Simulation summary

crystal	case	functional	remark	(+1/0) charge transition level above the VBM of amorphous InGaZn$_4$O$_7$ [eV]
interstitial C near the a-HfO$_2$/a-InGaZn$_4$O$_7$ interface	1.1 Å into the amorphous InGaZn4O7 from interface 2, bonded to 3 O at charge +4, bonded to 1 In + 2 O at charge 0	r²SCAN	one site in one model; a metastable level in HSE06; the glass itself may hold the carrier; includes a wider rearrangement of the stack; the defect moves or rebonds away from this site; not converged with the cell's size; the same calculation in HSE06 missed its lab check	1.24